Simulation summary

| compound | space group | case | method | remark | result |
|---|---|---|---|---|---|
| wurtzite AlN | P63mc | Hf on Al's site next to interstitial N, charge +1, spin 1/2, about C1 symmetry, nucleus: N with 4 Al at 1.86 to 1.90 Å, 3.68 Å from the atom with the most spin, mean of 2 alike | r²SCAN on HSE06 geometries | in a test radical the isotropic part was over 25% off the all-electron value | isotropic ¹⁴N hfcc 7.00 MHz; axial part b of the ¹⁴N hyperfine interaction (A∥ = a_iso + 2b) 1.84 MHz |
| GaN | - | Sc(Ga)–V(Ga) center, charge -1, spin 1, about Cs symmetry, nucleus: N with 3 Ga at 1.92 to 1.93 Å, with the most spin, mean of 2 alike | HSE06 | - | isotropic ¹⁴N hfcc 18.7 MHz; axial part b of the ¹⁴N hyperfine interaction (A∥ = a_iso + 2b) 19.2 MHz; quadrupolar coupling constant C_Q for nitrogen-14 4.14 MHz; EFG asymmetry (V_xx − V_yy)/V_zz 0.03; atomic spin population (Voronoi partitioning) 0.847 electrons; net s-electron spin within the atom's projector augmented-wave sphere 0.024 electrons |